Q: What does DFT (PBEsol) give for ordered InP₀.₅As₀.₅ (100) [Pmn2₁] (10.6 Å thin film)?
A: The VBM depth below vacuum is 5.01 eV.

Task: estimate the DFT-LDA result for the (11-20) surface of Na4AgI5 [R-3m] (8.9 Å film).
Answer: VBM depth below vacuum 5.31 eV

Task: estimate the DFT-LDA result for a (11-20) film of potassium copper telluride KCuTe (thickness t ≈ 11 Å (ordered-cell indices)).
Answer: VBM depth below vacuum 4.14 eV

Task: estimate the r2SCAN-L result for a sheet of WMoSe2Te2 [Cm] (3 layers) (remark: doubtful).
Answer: VBM depth below vacuum 4.88 eV